First-principles data

* GeSi₃ (space group C2/m): DFT (LDA) lattice constant a 12.79 Å, lattice constant b 3.863 Å, lattice constant c 6.683 Å, density 3.205 g/cm³, mean distance to the nearest neighbour 2.348 Å, β of the conventional cell 100.0 °
* BiSbTe₃ (space group C2/m): PBE+D3(BJ) lattice constant a 20.21 Å, lattice constant b 4.328 Å, lattice constant c 7.510 Å, density 7.270 g/cm³, mean distance to the nearest neighbour 3.048 Å, β of the conventional cell 97.03 °
* B20 CoSi: DFT (PBEsol) lattice constant a 4.385 Å, density 6.855 g/cm³, mean distance to the nearest neighbour 2.297 Å, shortest distance between two atoms 2.297 Å; vs experimental value: a = 4.447 Å (FeSi type (B20), X-ray diffraction), density = 6.5 g/cm³ (B20)
* C₂GeSi₃ (space group Pm): DFT (PBE) lattice constant a 6.028 Å, lattice constant b 3.258 Å, lattice constant c 8.230 Å
* AlGaN₂ (space group P3m1): DFT (r2SCAN) lattice constant a 3.144 Å, lattice constant c 10.18 Å
* AlGa₃In₂N₆ (space group Cm): DFT (PBEsol) lattice constant a 12.16 Å, lattice constant b 3.271 Å, lattice constant c 7.781 Å, density 6.109 g/cm³, mean distance to the nearest neighbour 1.959 Å, β of the conventional cell 105.0 °
* MoSSe₃V (space group P3m1): PBE+D3(BJ) lattice constant a 3.249 Å, lattice constant c 12.30 Å
* Mo₄S₃Te₅ (space group Cm), S-site Se (site 3 of 3), sublattice concentration 1/6: r2SCAN+rVV10 lattice constant a 28.35 Å, lattice constant b 3.406 Å, lattice constant c 5.887 Å, mean distance from the doped site to its 3 nearest neighbours 2.548 Å, change in volume per atom 0.761 %
* AlAs₂Ga (space group Cm): DFT (r2SCAN) lattice constant a 14.89 Å, lattice constant b 4.002 Å, lattice constant c 9.557 Å
* MgO₃Zn₂ (space group P3m1): DFT (PBEsol) lattice constant a 3.254 Å, lattice constant c 15.52 Å
* AlBi₂FeO₆ (space group R3): DFT (PBEsol) (remark: not the ground state) lattice constant a 5.474 Å, lattice constant c 13.56 Å
* AlAuGa (space group I4̄m2), Au-site Ag, 12.5% Ag-doped, under +4.5% (001) epitaxial strain: DFT (PBEsol) lattice constant a 4.450 Å, lattice constant c 5.691 Å, mean distance from the doped site to its 8 nearest neighbours 2.652 Å, change in volume per atom 0.244 %